DD-PBE0 on HSE06 geometries gives aluminum on the indium site (AlIn) in bixbyite In2O3 (charge +1, spin 1/2, on the In site with 6 O at a mean 2.19 Å, about C2 symmetry, nucleus: In with 6 O at 2.17 to 2.25 Å, 4.84 Å from the atom with the most spin, mean of 2 alike) an e²Qq/h of ¹¹⁵In of 160 MHz and a N↑ − N↓ in the atom's Voronoi cell of 0.000 electrons.